crystal  symmetry  functional  atomic volume [A^3/atom]
Sc2In3B2N7  I4mm  r2SCAN meta-GGA  11.3